First-principles data

## Al3GaAs4 (I-42m), neutral Ga on the Al site (site 2 of 2), 32 atoms per supercell
r²SCAN0 results
remark: doubtful
calculated widest gap near the Fermi level: 2.873 eV
experiment: undoped Ga0.25Al0.75As (alloy, F-43m): band gap = 2.0 eV (300 K, indirect, Schottky barrier photoresponse)

## 3R-cuprous aluminate, Ta at the Cu position, 6.25% Ta-doped
DD-r²SCANH results
remark: doubtful: the step to a band edge, which was taken from another method's bands, may not hold here
calculated widest gap near the Fermi level: 1.538 eV
calculated gap between filled and empty levels: 1.538 eV

## MgCu2SiSe4 (Pmn21)
HSE06 results
calculated widest gap near the Fermi level: 2.106 eV
calculated gap between filled and empty levels: 2.106 eV

## sodium tetrathiotantalate (I-42m)
r²SCAN results
calculated widest gap near the Fermi level: 3.137 eV
calculated gap between filled and empty levels: 3.137 eV